Calculated properties

With r2SCAN, for the best-conducting or the mean polarisation, we obtain for LaAl3Si4 (P-4m2, No. 115) a first plasmon energy Ep (best-conducting or mean polarisation) of 15.21 eV. With r2SCAN, for the best-conducting or the mean polarisation, we obtain for Y4Sn2Se5 (Immm, No. 71) (wavelength: 555, thickness: 200) (remark: above a zero of ε1 at 0.98 eV that is too damped to count) a first plasmon energy Ep (best-conducting or mean polarisation) of 16.22 eV. With r2SCAN, for the best-conducting or the mean polarisation, we obtain for La3B15H2 (I4/mmm, No. 139) a first plasmon energy Ep (best-conducting or mean polarisation) of 1.81 eV. With r2SCAN+rVV10, for the best-conducting or the mean polarisation, we obtain for K2In2BiAs (P4/nmm, No. 129) (remark: above a zero of ε1 at 1.20 eV that is too damped to count) a first plasmon energy Ep (best-conducting or mean polarisation) of 10.50 eV.